r2SCAN predicts that UFeSi (No. 62) (remark: the magnetic order is undecided) has a net spin moment of 0.18 Bohr magnetons per atom.